Simulation summary

| compound | space group | functional | result |
|---|---|---|---|
| ordered MnIn0.5Ga0.5 | P4/mmm | PBEsol+SOC | density of states within about 0.2 eV of the Fermi energy 0.514 states/eV per atom; max. atomic spin moment m_s 2.655 Bohr magnetons; max. abs. orbital moment on a single atom 0.018 Bohr magnetons |
| intermetallic Zr3Ru2Pt | P4/mmm | DFT (r2SCAN) | a-axis lattice constant 3.249 Å; unit-cell edge length c 10.11 Å; mass density 10.44 g/cm3; mean nearest-neighbour distance 2.836 Å; minimum first-shell distance around Pt 2.896 Å; longest center-to-vertex distance in the Pt coordination polyhedron 3.403 Å |